Simulation summary

- Ba1 Cr1 O6 Sr1 Ta1 (#216), pressurized to 6 GPa: HSE12 (remark: not the ground state) lowest optical phonon at the zone centre (negative if imaginary) 84.55 cm⁻¹
- C4 Hf2 Nb1 V1 (#65): PBEsol elastic Debye temperature 651.3 K
- Be1 Cu2 Sn1 Te4 (#82): r²SCAN+SOC (remark: doubtful: it includes the strain energy of another functional's geometry) energy of formation -0.2 eV per atom
- Al6 As5 Sb1 (#115), pressurized to 3 GPa: HSE06 theoretical band gap 1.7 eV
- Au2 Cu1 Ga3 Sn3 Zr3 (#2): r2SCAN lowest optical phonon at the zone centre (negative if imaginary) 35.19 cm⁻¹
- TiZrNi (I4mm): r²SCAN+rVV10 resistivity times mean free path, ρλ (in the basal plane) 9.917 10⁻¹⁶ Ω m², resistivity times mean free path, ρλ (along c) 13.12 10⁻¹⁶ Ω m²
- Ag1 Cu5 Pt2 (#139): HSE12 density of states within about 0.4 eV of the Fermi level 0.210 states/eV per atom
- P1 Sb1 Si1 Zn1 (#9), biaxially strained by +1.5% in the (001) plane: PBEsol lowest optical phonon at the zone centre (negative if imaginary) 68.77 cm⁻¹
- Al1 Cu3 (#139): PBEsol bulk modulus 151 GPa
- La1 Pt2 Sr1 Zn2 (#164): r2SCAN lowest optical phonon at the zone centre (negative if imaginary) 54.79 cm⁻¹
- Al2 La2 Ni1 Zn3 (#156): PET-OMat-S (machine-learned potential) elastic constant C44 36.74 GPa, Poisson's ratio (Hill average) 0.292, longitudinal speed of sound in a polycrystal 4.301 km/s, transverse speed of sound in a polycrystal 2.333 km/s, elastic Debye temperature 282.0 K
- B11 TiAu, uniaxial [001] strain of +1.6%: rMS-RPBEl density of states within about 0.2 eV of the Fermi level 0.514 states/eV per atom, mean Fermi velocity 4.373 10⁵ m/s, energy relative to the unstrained cell 1.348 meV/atom, uniaxial stress, positive in tension 1.757 GPa
- Cd1 O2 Sr2 Te2 Zn1 (#8): HSE06 (remark: doubtful: it includes the strain energy of another functional's geometry) energy of formation -1.7 eV per atom
- Al2 Pd1 Pt1 (#225): PBEsol density of states within about 0.2 eV of the Fermi level 0.323 states/eV per atom, mean Fermi velocity 9.879 10⁵ m/s, shear modulus (Hill average) 50.36 GPa, Young's modulus (Hill average) 138.7 GPa, elastic constant C11 215.1 GPa, elastic constant C12 173.8 GPa
- Ge1 Te4 Zn2 (#121), uniaxial [100] strain of +1.5%: B3PW91 theoretical smallest direct gap 2.138 eV
- Ag2 Na1 O9 Ta3 (#164): r2SCAN density 8.293 g/cm³, mean distance to the nearest neighbour 2.139 Å, lattice constant a 5.591 Å, lattice constant c 6.847 Å, mean distance from the Ag site to its 12 nearest neighbours 2.800 Å